Computed values

β-Ga2O3 in C2/m
functional: DD-r²SCANH with spin-orbit coupling
offset of the lowest direct gap above the band gap computed with DD-r²SCANH: 0.00 eV